HSE06 on r²SCAN geometries gives an O atom (bonded to 3 In and 1 Zn; 3.56 Å from the defect) at an O vacancy holding two H (charge 0; as two H on metals; the missing O was bonded to 3 In and 1 Zn; nearest metals In at 1.8 Å, Zn at 2.0 Å, In at 2.2 Å, In at 2.6 Å and Ga at 3.5 Å) in am-InGaZnO4 (remark: such values missed their lab check; a learned potential made the glass; includes a lasting rearrangement of the glass) a C_Q (e²qQ/h) of ¹⁷O of -1.93 MHz.